Computed values

Formula & Space group & Case & Theory & Remark & Result \\
\hline
tetragonal Rb$_{2}$CrH$_{5}$ & P4/mmm & $\mathrm{V_{Rb}}^{0}$ center, 32-atom supercell & TM & not the ground state & net magnetic moment of the simulation cell (spin only) 11 μ_B; largest single-site spin moment (m$_{max}$) 2.711 μ_B \\
HfSn2S6 & - & Bi substituting for Sn in a sheet, 1 in 8 & DFT (LDA) & doubtful & net magnetic moment of the simulation cell (spin only) 0.465 μ_B; largest single-site spin moment (m$_{max}$) 0.040 μ_B \\
tetragonal FeRh$_{4}$AuGa$_{2}$ & P4/mmm & $\mathrm{Rh_{Ga}}^{0}$ center (next to 4 Fe and 8 Rh), 32-atom supercell & hybrid DFT (HSE06) & doubtful & net magnetic moment of the simulation cell (spin only) 22.64 μ_B \\
In3GaP2As2 & P-4m2 & neutral Ga-on-As antisite (site 3 of 3), 32-atom cell & DFT (r2SCAN) & doubtful: the moment doesn't fit the electron count, so bands are partly filled on this k-mesh & net magnetic moment of the simulation cell (spin only) 1 μ_B; largest single-site spin moment (m$_{max}$) 0.185 μ_B \\